When LiSe (space group P6$_{3}$/mmc) is calculated with GW (G0W0 from PBE) (remark: doubtful: the k-mesh, or the interpolation on it, may be too coarse), the computed energy gap is 0.99 eV. We ran DFT (PBE) on NaBiS$_{2}$ (space group R$\bar{3}$m) (uniaxial strain ∥ [11$\bar{2}$0]: +2%) and found that its mean atomic volume is 24.7 Å³ per atom. We ran DFT (PBE) on Ta3W2C5 (space group I4/mmm) (at 6 GPa) and found that its ΔV/V$_{0}$ is -1.696 %. We ran DFT-LDA on ZrZn$_{3}$ (space group Pm$\bar{3}$m) and found that its lowest Γ-point phonon frequency excluding acoustic modes (imaginary reported as negative) is 105.7 cm⁻¹. We ran DFT (PBE) on MnFePt$_{3}$Ni$_{3}$ (space group P4mm) and found that its ρ is 13.63 g/cm3, its average nearest-neighbour interatomic distance is 2.583 Å, its lattice constant a is 3.800 Å, its unit cell dimension c is 7.359 Å and its average distance from the Pt site to its 12 nearest neighbors is 2.707 Å. When Ba$_{2}$NiB$_{6}$O$_{12}$ (space group R$\bar{3}$) is calculated with DFT (PBEsol), the mean atomic volume is 11.2 Å³ per atom. We ran MACE-MPA-0+D3(BJ) (machine-learned potential) on GeSiN$_{2}$O (space group Cc) (uniaxial strain ∥ [010]: -1%) and found that its mean atomic volume is 12.8 Å³ per atom. We ran DFT (PBEsol) on Hf$_{5}$CN$_{4}$ (space group R$\bar{3}$m) ((0001) biaxial strain, ε = -2.4%) and found that its strain component in the direction normal to (0001) is 2.043 %.